DFT results

When Au1 In12 La4 (space group Im-3m) is calculated with DFT-r2SCAN, the volume-specific absorption cross-section σ_abs/V of a small sphere in H₂O (400–700 nm) is 17 μm²/μm³ and the volume-specific absorption cross-section σ_abs/V of a small sphere in H₂O (700–1350 nm) is 3.1 μm²/μm³.

When Al3 C1 Sc3 (space group Fd-3m) is calculated with DFT-r2SCAN, the volume-specific absorption cross-section σ_abs/V of a small sphere in H₂O (400–700 nm) is 12 μm²/μm³ and the volume-specific absorption cross-section σ_abs/V of a small sphere in H₂O (700–1350 nm) is 6.7 μm²/μm³.

We ran DFT-r2SCAN on Ir1 Mg3 Zn2 (space group P2/m) and found that its volume-specific absorption cross-section σ_abs/V of a small sphere in H₂O (400–700 nm) is 14 μm²/μm³ and its volume-specific absorption cross-section σ_abs/V of a small sphere in H₂O (700–1350 nm) is 3.3 μm²/μm³.

When HfNiIrZn (space group I-4m2) is calculated with DFT-r2SCAN, the volume-specific absorption cross-section σ_abs/V of a small sphere in H₂O (400–700 nm) is 15 μm²/μm³ and the volume-specific absorption cross-section σ_abs/V of a small sphere in H₂O (700–1350 nm) is 4.3 μm²/μm³.

When Gd5 Si4 (space group Pnma) is calculated with DFT-r2SCAN, the volume-specific absorption cross-section σ_abs/V of a small sphere in H₂O (400–700 nm) is 13 μm²/μm³ and the volume-specific absorption cross-section σ_abs/V of a small sphere in H₂O (700–1350 nm) is 4.8 μm²/μm³.

We ran DFT-r2SCAN on Mg5 Pt1 (space group P-62m) and found that its volume-specific absorption cross-section σ_abs/V of a small sphere in H₂O (400–700 nm) is 13 μm²/μm³ and its volume-specific absorption cross-section σ_abs/V of a small sphere in H₂O (700–1350 nm) is 4.9 μm²/μm³.

When Ir1 Ni1 Zr2 (space group P2_1/m) is calculated with DFT-r2SCAN, the volume-specific absorption cross-section σ_abs/V of a small sphere in H₂O (400–700 nm) is 14 μm²/μm³ and the volume-specific absorption cross-section σ_abs/V of a small sphere in H₂O (700–1350 nm) is 4.6 μm²/μm³.

When La6BiSe3S2 (space group C2/m) is calculated with r2SCAN+rVV10, the volume-specific absorption cross-section σ_abs/V of a small sphere in H₂O (400–700 nm) is 20 μm²/μm³ and the volume-specific absorption cross-section σ_abs/V of a small sphere in H₂O (700–1350 nm) is 23 μm²/μm³.